First-principles data

compound & symmetry & system & functional & result \\
\hline
hexagonal Sm$_2$O$_3$ & P-3m1, trigonal & 600 K & r2SCAN & median mean free path of heat carriers 6.2 nm; κ-weighted median phonon speed 3.1 km/s; median lifetime of the phonons responsible for heat conduction 2.1 ps \\
NaP$_4$N$_7$ & C2/c, monoclinic & - & r2SCAN & Na-projected ⟨ω$_{ph}$⟩ 169 cm-1; P-projected ⟨ω$_{ph}$⟩ 586 cm-1; N-projected ⟨ω$_{ph}$⟩ 670 cm-1 \\